DFT results

Compound; Symmetry; Case; Method; Remark; Result
demicheleite-(Cl) (bismuth sulfide chloride); -; substitutional magnesium on the bismuth site (MgBi), 25% Mg substitution; LDA; doubtful: the moment doesn't fit the electron count, so bands are partly filled on this k-mesh; "M_tot per cell 0.667 μB; highest spin moment of any atom 0.261 μB"
Ca6ZrSe8; Fm-3m, cubic; neutral interstitial hydrogen atom (H(i)), periodic cell with 30 atoms; HSE03; doubtful; "M_tot per cell 0.500 μB; highest spin moment of any atom 0.107 μB"
cubic BaFeO3; Pm-3m, cubic; substitutional potassium on the barium site (KBa), 1 of 8 replaced; HSE06; -; "M_tot per cell 31 μB; highest spin moment of any atom 3.672 μB"
tetradymite-type Sb2SeTe2; -; substitutional iron on the antimony site (FeSb), 1 of 14 replaced; PBEsol+SOC; doubtful: the moment doesn't fit the electron count, so bands are partly filled on this k-mesh; "M_tot per cell 4.886 μB; highest spin moment of any atom 3.368 μB; maximum absolute local orbital moment 0.110 μB"
Ag4Cl3Br; I-42m, tetragonal; substitutional tellurium on the chlorine site (TeCl) (site 2 of 2), 1 of 12 replaced; r²SCAN; doubtful; "M_tot per cell 0.333 μB; highest spin moment of any atom 0.096 μB"
ZnO; P3m1; neutral Zn vacancy (site 1 of 6), 36-atom cell; GGA-PBEsol; doubtful: the moment doesn't fit the electron count, so bands are partly filled on this k-mesh; "M_tot per cell 0.989 μB; highest spin moment of any atom 0.257 μB"
molybdenum pentafluoride; C2/c, monoclinic; neutral vacancy on the fluorine sublattice (VF) (site 2 of 3), periodic cell with 36 atoms; LDA; -; "M_tot per cell 7 μB; highest spin moment of any atom 1.330 μB"
Al7P2As3Sb2; R3m, rhombohedral; neutral vacancy on the aluminum sublattice (VAl) (site 4 of 7), periodic cell with 56 atoms; r²SCAN; doubtful: the moment doesn't fit the electron count, so bands are partly filled on this k-mesh; "M_tot per cell 1.519 μB; highest spin moment of any atom 0.227 μB"
Ba2MgB2S6; C2/m; neutral B vacancy, 33-atom cell; HLE17; -; "M_tot per cell 1.002 μB; highest spin moment of any atom 0.228 μB"
AgC6F5; Cmcm; B substituting for C (site 1 of 4), 8.33% B; HSE06+D3; doubtful: two programs disagree under rVV10; M_tot per cell 1 μB
delafossite copper(I) aluminate; R-3m, rhombohedral; substitutional cobalt on the copper site (CoCu), 1 of 16 replaced; r²SCAN; -; "M_tot per cell 2 μB; highest spin moment of any atom 1.887 μB"
LiMnSb; P4/nmm, tetragonal; substitutional tin on the antimony site (SnSb), 1 of 8 replaced; HSE06; doubtful; "M_tot per cell 0.000 μB; highest spin moment of any atom 4.361 μB"
Cs2NaCrF6; Fm-3m, cubic; neutral vacancy on the cesium sublattice (VCs), periodic cell with 40 atoms; GGA-PBEsol; -; "M_tot per cell 11 μB; highest spin moment of any atom 2.489 μB"
Zr3GeO8; I-42m, tetragonal; substitutional lithium on the germanium site (LiGe), 1 of 4 replaced; GAM; -; "M_tot per cell 3 μB; highest spin moment of any atom 0.409 μB"
MoSTe; P63mc, hexagonal; substitutional nitrogen on the sulfur site (NS), 1 of 8 replaced; LDA; doubtful: the moment doesn't fit the electron count, so bands are partly filled on this k-mesh; "M_tot per cell 0.556 μB; highest spin moment of any atom 0.058 μB"
Sr2H2BrI; P4mm, tetragonal; substitutional tellurium on the bromine site (TeBr), 1 of 4 replaced; TM; -; "M_tot per cell 0.999 μB; highest spin moment of any atom 0.380 μB"
3R β-CuCNS; R3m, rhombohedral; substitutional boron on the carbon site (BC), 1 of 13 replaced; HSE06; doubtful; M_tot per cell 1 μB
Hf2FeIr; P4/mmm, tetragonal; neutral iron antisite on the iridium site (FeIr), periodic cell with 32 atoms; r2SCAN+rVV10; doubtful; M_tot per cell 7.312 μB
4H-zinc(II) sulfide; -; substitutional ruthenium on the zinc site (RuZn) (site 2 of 2), 1 of 16 replaced; r2SCAN+rVV10; -; "M_tot per cell 2 μB; highest spin moment of any atom 1.303 μB"
AcZn2VN4; I-42m, tetragonal; neutral zinc antisite on the nitrogen site (Zn(N)), periodic cell with 32 atoms; GGA-PBEsol; -; "M_tot per cell 0.926 μB; highest spin moment of any atom 0.376 μB"
Pb4Sn2SeTe5; P3m1, trigonal; substitutional indium on the tin site (InSn) (next to 3 Se and 3 Te), 1 of 6 replaced; LDA; doubtful: the moment doesn't fit the electron count, so bands are partly filled on this k-mesh; "M_tot per cell 0.615 μB; highest spin moment of any atom 0.093 μB"
SrHOCl; P63mc, hexagonal; substitutional tellurium on the chlorine site (TeCl), 1 of 8 replaced; TPSS; -; "M_tot per cell 1 μB; highest spin moment of any atom 0.417 μB"
VNICl3; -; S substituting for Cl (site 3 of 3) in a sheet, 5.56% S; GGA-PBEsol; -; "M_tot per cell 1 μB; highest spin moment of any atom 0.283 μB"
tetragonal spinel GeCu2O4; -; substitutional selenium on the copper site (SeCu), 1 of 8 replaced; HSE06; "not the ground state; doubtful: two programs disagree under PBEsol"; M_tot per cell 7 μB